Computed values

Calculations on Cu3In [P63/mmc] with r2SCAN, from the Fermi surface yield a ⟨ω_p⟩ of 8.10 eV.
With DFT (r2SCAN), we obtain for LuSnSbO6 [P312] a Debye sound velocity of 3.71 km s⁻¹, a longitudinal sound velocity along the fastest direction of 6.68 km s⁻¹, a slowest speed of sound in any crystal direction of 2.94 km s⁻¹, a polycrystalline specific acoustic impedance ρv_L of 45.2 MRayl and a κ_min (Cahill, 300 K) of 1.11 W/m-K.